Calculated properties

formula, symmetry, system, method, remark, top optical phonon [cm⁻¹]
tetragonal LiCo2GaO4, "I-42m, #121", -, MACE-MPA-0 (machine-learned potential), not the ground state; without LO-TO splitting, 565
trigonal silver aluminum selenide, "P3m1, #156", uniaxial strain ∥ [1-100]: -1.5%, PBE0, without LO-TO splitting, 373
tetragonal AgIn3P2Se2, "P-4m2, #115", -, PBEsol, without LO-TO splitting, 317
monoclinic NiBi2, "C2/m, #12", uniaxial strain ∥ [001]: +2.4%, rev-vdW-DF2, without LO-TO splitting, 209